## AlN (space group P6₃mc, No. 186), ordered alloy with zinc at a site fraction x = 1/8 on the aluminum sublattice, wurtzite phase, neutral Al₇ZnN₈ cell with P3m1 symmetry, under uniaxial tensile stress in the [0001] direction
r²SCAN results
lateral strain normal to both the tensile axis and [2-1-10] at 1% elongation: -0.3 %
lateral strain normal to both the tensile axis and [2-1-10] at 2.5% elongation: -0.5 %
lateral strain normal to both the tensile axis and [2-1-10] at 5% elongation: -0.9 %
lateral strain normal to both the tensile axis and [2-1-10] at 7.5% elongation: -1.2 %
lateral strain normal to both the tensile axis and [2-1-10] at 10% elongation: -1.4 %
lateral strain normal to both the tensile axis and [2-1-10] at 12.5% elongation: -1.5 %